Simulation summary

Within detailed balance with unit sticking on r²SCAN+rVV10//rev-vdW-DF2, adsorbed Br atom on Mo(110) (remark: the same calculation in rev-vdW-DF2 missed its lab check on binding energies) is found to have a log10 of the desorption rate constant in s⁻¹ (200 °C) of -30.4, a log10 of the desorption rate constant in s⁻¹ (300 °C) of -22.6 and a log10 of the desorption rate constant in s⁻¹ (400 °C) of -17.1. the sublimation 1/2 Al2(C5H9O2)2(C4H9)4(s) → AlC13H27O2(g) (C5H9O2 has SMILES [O-]CC1CCCO1, C4H9 has SMILES [CH2-]C(C)C) (molecular crystal, space group P-1, 1 formula unit per primitive cell) was studied in PBE0-D4//rev-vdW-DF2 (remark: the same calculation in rev-vdW-DF2 missed its lab check on differences between like compounds), where its static sublimation energy (no vibrations) equals 157.3 kJ/mol and its sublimation enthalpy at 298 K (estimated as the static energy minus 2RT) equals 152.3 kJ/mol.